Simulation summary

Calculations on WTi2Si2C5 (R3m) with HSE12s yield a DOS within ~0.4 eV of EF of 0.227 states/eV per atom. Calculations on Ba₃AlO (Pm3̄m) with AM05 yield a DOS within ~0.4 eV of EF of 0.819 states/eV per atom. With HSE06, we obtain for a neutral Co-on-Sc antisite in ScZrCoGe2 (C2/m) (30-atom cell) a DOS within ~0.4 eV of EF of 0.327 states/eV per atom, a spin polarisation in the vicinity of the Fermi level of -3.96 %, a net μ_spin per cell of 11.18 μB and a highest spin magnetic moment among all atomic sites of 2.119 μB. With r2SCAN, we obtain for a Ge-on-C substitution (site 2 of 2) in Hf₄Ti₂Al₃C₃ (C2/c) (1 in 6) a DOS within ~0.4 eV of EF of 0.395 states/eV per atom. Calculations on Ca₃CuN₂S (P4/mmm) with HISS yield a DOS within ~0.4 eV of EF of 0.188 states/eV per atom, a spin polarisation in the vicinity of the Fermi level of -100 % and a highest spin magnetic moment among all atomic sites of 0.396 μB. Calculations on Pt substituting for Ir in SrLaIr2Ga2 (P-3m1) (1 in 8) with vdW-DF yield a DOS within ~0.4 eV of EF of 0.584 states/eV per atom. Calculations on a Ti-on-Np substitution in Th3P4-type Np₃As₄ (I4̄3d) (8.33% Ti) with PBEsol yield a DOS within ~0.4 eV of EF of 2.291 states/eV per atom, a spin polarisation in the vicinity of the Fermi level of 85.30 %, a net μ_spin per cell of 33.51 μB and a highest spin magnetic moment among all atomic sites of 2.985 μB. Calculations on a Hg-on-In substitution in Ca₂Pt₃InAl₄ (P4̄m2) (1 in 4) with r²SCAN+SOC yield a DOS within ~0.4 eV of EF of 0.448 states/eV per atom. With HSE12s, we obtain for a neutral Au monovacancy (site 3 of 4) in Ba₂Au₅Ge₃ (P4̄m2) (30-atom cell) a DOS within ~0.4 eV of EF of 0.331 states/eV per atom. Calculations on a neutral Si vacancy (site 3 of 5) in SnSi5 (Cmc21) (36-atom cell) with WC (remark: doubtful: a label or description may not fit the structure that was computed) yield a DOS within ~0.4 eV of EF of 0.201 states/eV per atom. Calculations on Ta₂Pt (I4/mcm) with r2SCAN yield a DOS within ~0.4 eV of EF of 0.685 states/eV per atom. Calculations on Sr₂ZrAlO₆ (I4/mmm) with r2SCAN yield a DOS within ~0.4 eV of EF of 0.470 states/eV per atom.